| crystal | space group | case | method | formation energy [eV] |
|---|---|---|---|---|
| K1 La1 Se4 Si1 | P2$_1$, no. 4 | neutral selenium-on-silicon antisite defect, 28-atom cell, from the pure elements | SevenNet-l3i5 (machine-learned potential) | 2.56 |